Calculated properties

| formula | symmetry | theory | remark | energy per atom referenced to the Pmc21 atomic arrangement [meV/atom] |
|---|---|---|---|---|
| MgCdS2 | Cm, monoclinic | HSE | - | 2.704 |
| MgZnSe2 | Cm, monoclinic | LC-ωPBE | doubtful: it includes the strain energy of another functional's geometry | 7.504 |
| Ti2PtSiGe | Cmmm, orthorhombic | HISS+SOC | doubtful: it includes the strain energy of another functional's geometry | 6.755 |
| In2AsSb | Cm, monoclinic | r²SCAN | - | 12.73 |